Calculated properties

According to r²SCAN with semicore states, a Ga atom (bonded to 4 O at 1.83 to 1.86 Å) in amorphous oxide of In and Ga in the atomic ratio 1:5 (quenched structure 7, no defects) (remark: such values missed their lab check; a learned potential made the glass) has a quadrupole coupling C_Q of ⁷¹Ga of 18.4 MHz. At the HSE06 on r²SCAN geometries level, a Ga atom (bonded to 4 O; 3.34 Å from the defect) at an O vacancy (charge 0; the missing O was bonded to 2 Ga and 1 Zn; nearest metals Ga at 1.5 Å, Ga at 1.5 Å, Zn at 2.3 Å, Ga at 2.9 Å and Ga at 3.3 Å) in amorphous oxide of Ga and Zn in the atomic ratio 2:1 (remark: such values missed their lab check; a learned potential made the glass) shows a quadrupole coupling C_Q of ⁷¹Ga of -14.0 MHz. At the r²SCAN level, a Ga atom (bonded to 5 O; to 4 O without the defect; 2.74 Å from the defect) at an O vacancy with one H 6.0 Å away (charge -1; as H on metal; the missing O was bonded to 1 In and 2 Ga; the metals nearest to the vacant site are In at 2.0 Å, Zn at 2.3 Å, Ga at 2.5 Å, Ga at 3.0 Å and In at 3.1 Å) in a-InGaZnO (In:Ga:Zn = 2:3:1) (remark: such values missed their lab check; a learned potential made the glass; it may ionize in a larger cell; metals trap two of the electrons, and in HSE06 such forms are almost never as stable as charge +1) shows a quadrupole coupling C_Q of ⁷¹Ga of 7.3 MHz and a field-gradient asymmetry η of 0.70. At the r²SCAN with semicore states level, a Ga atom (bonded to 4 O at 1.83 to 1.91 Å) (the highest in coupling of 3 such) in a-InGaZnO (In:Ga:Zn = 1:4:1) (quenched structure 8, no defects) (remark: such values missed their lab check; a learned potential made the glass) shows a quadrupole coupling C_Q of ⁷¹Ga of 12.9 MHz. According to LAK on r²SCAN geometries, a Ga atom (bonded to 5 O; 2.54 Å from the defect) at an O vacancy (charge +2; the missing O was bonded to 1 In, 1 Ga and 2 Zn; nearest metals In at 2.2 Å, Zn at 2.3 Å, Ga at 2.5 Å, Zn at 2.6 Å and In at 3.6 Å) in a-InGaZnO (In:Ga:Zn = 3:2:1) (remark: such values missed their lab check; a learned potential made the glass; includes a lasting rearrangement of the glass) has a quadrupole coupling C_Q of ⁷¹Ga of -12.7 MHz. According to HSE06 on r²SCAN geometries, a Ga atom (with a share of the trapped electrons; neighbours O at 1.84, 1.89 and 1.94 Å; nearest metal In at 2.55 Å; 1.39 Å from the defect) at an O vacancy (charge 0; the missing O was bonded to 2 In and 1 Ga; nearest metals Ga at 1.4 Å, In at 2.1 Å, In at 2.5 Å, Ga at 2.9 Å and Ga at 3.3 Å) in amorphous oxide of In and Ga in the atomic ratio 1:2 (remark: such values missed their lab check; a learned potential made the glass) has a quadrupole coupling C_Q of ⁷¹Ga of -20.4 MHz and a field-gradient asymmetry η of 0.24. At the r²SCAN level, a Ga atom (with a share of the trapped electrons; neighbours O at 1.82, 1.90 and 2.00 Å; nearest metal Zn at 2.39 Å; 1.39 Å from the defect) at an O vacancy (charge 0; the missing O was bonded to 2 Ga and 1 Zn; nearest metals Ga at 1.4 Å, Zn at 1.8 Å, Ga at 2.0 Å, Zn at 3.1 Å and Zn at 3.2 Å) in amorphous oxide of Ga and Zn in the atomic ratio 1:1 (remark: such values missed their lab check; a learned potential made the glass) shows a quadrupole coupling C_Q of ⁷¹Ga of -33.1 MHz and a field-gradient asymmetry η of 0.47. At the r²SCAN level, a Ga atom (bonded to 4 O; 3.03 Å from the defect) at an O vacancy (charge +2; the missing O was bonded to 3 Ga; nearest metals Ga at 1.9 Å, Ga at 2.4 Å, Ga at 2.7 Å, Ga at 3.0 Å and Ga at 3.2 Å) in Ga2O3 in the amorphous state (remark: such values missed their lab check; a learned potential made the glass) shows a quadrupole coupling C_Q of ⁷¹Ga of -16.0 MHz and a field-gradient asymmetry η of 0.49. At the LAK on r²SCAN geometries level, a Ga atom (neighbours O at 1.92, 1.98, 2.00, 2.01 and 2.06 Å; H at 1.64 Å; nearest metal Ga at 2.74 Å; 1.64 Å from the defect) at interstitial H (charge -1; as H on metal; nearest metals Ga at 1.6 Å, Ga at 1.7 Å, Ga at 2.8 Å, Ga at 3.0 Å and Ga at 3.1 Å) in amorphous oxide of Ga and Zn in the atomic ratio 5:1 (remark: such values missed their lab check; a learned potential made the glass; usually not the lowest form at this charge) shows a quadrupole coupling C_Q of ⁷¹Ga of -16.2 MHz and a field-gradient asymmetry η of 0.46.